Within MACE-MPA-0 (machine-learned potential), a neutral Al-on-Ga antisite in AlGaN2 (R-3m) (28-atom cell, from the pure elements) is found to have a formation energy E_f of -2.49 eV.
V_Ga[0] in fluorite-type PtGa2 (Fm-3m) (24-atom cell, Pt-rich) was studied in GGA-PBE (remark: doubtful), where its formation energy E_f equals 0.40 eV.
V_Fe[0] in lithium niobate-type TiFeO3 (40-atom cell, from the pure elements) was studied in GGA-PBE, where its formation energy E_f equals -0.30 eV.
A neutral O interstitial in LuTlSe2 (R-3m) (28-atom cell, from the pure elements) was studied in r2SCAN meta-GGA, where its formation energy E_f equals -1.04 eV.
Within GGA-PBEsol, Mg_Zn[0] in Mg3ZnSe4 (R-3m) (32-atom cell, from the pure elements) is found to have a formation energy E_f of -1.78 eV.
V_Mo[0] (site 1 of 4) in Mo4S7Se (P3m1) (48-atom cell, from the pure elements) was studied in PBE+D3(BJ), where its formation energy E_f equals 6.91 eV.
Se_i[0] in WSe2 (P6_3/mmc) (under -1.2% of biaxial strain in the (0001) plane, 24-atom cell, W-rich) was studied in PBE+D3(BJ), where its formation energy E_f equals 5.30 eV.
Si_Pd[0] (site 1 of 2) in Pt3PdSi2 (Amm2) (36-atom cell, from the pure elements) was studied in GGA-PBEsol, where its formation energy E_f equals 2.12 eV.